MgZrAu2 [Fm-3m]
functional: GGA-PBE
crystal density: 11.08 g/cm3
energy relative to competing phases: -36 meV atom⁻¹
cohesive energy of the solid: 4.07 eV per atom
DOS(E_F): 0.49 per eV per atom